{"formula": "Ge7Si4C3", "sg": "Cm", "case": "Sn substituting for C (site 1 of 3), 1 in 9", "xc": "SOGGA", "density of states within about 0.4 eV of the Fermi level [states/eV per atom]": 0.090}
{"formula": "orthorhombic Si2GeSn", "sg": "Imm2", "case": "V_Ge^{0} defect, simulation box of 32 atoms", "xc": "DFT (LDA)", "density of states within about 0.4 eV of the Fermi level [states/eV per atom]": 0.208}
{"formula": "spinel Mg2VO4", "xc": "DFT (r2SCAN)", "density of states within about 0.4 eV of the Fermi level [states/eV per atom]": 0.366, "spin polarisation near the Fermi level [%]": 100, "largest spin moment on one atom [μB]": 0.869}
{"formula": "AlB2-type TaB2", "sg": "P6/mmm", "case": "Nb_Ta defect, 1 out of 8", "xc": "DFT (PBEsol)", "density of states within about 0.4 eV of the Fermi level [states/eV per atom]": 0.310}
{"formula": "orthorhombic TiCoPtCu", "sg": "Pmmm", "case": "Cd_Cu defect, 1 out of 8", "xc": "DFT (LDA)", "density of states within about 0.4 eV of the Fermi level [states/eV per atom]": 0.565}
{"formula": "trigonal TaMo3CN3", "sg": "P3m1", "xc": "vdW-DF3-opt2", "density of states within about 0.4 eV of the Fermi level [states/eV per atom]": 0.339}
{"formula": "monoclinic La3Pd3Ag3Al5Ga", "sg": "P2", "case": "well-separated dopants", "xc": "HISS", "density of states within about 0.4 eV of the Fermi level [states/eV per atom]": 0.510}
{"formula": "Ba2VS4", "sg": "I4/mmm", "case": "In substituting for V, 1 in 5", "xc": "hybrid DFT (HSE06)", "density of states within about 0.4 eV of the Fermi level [states/eV per atom]": 0.284, "spin polarisation near the Fermi level [%]": 36.23, "net spin moment of the cell [μB]": 3.018, "largest spin moment on one atom [μB]": 1.061}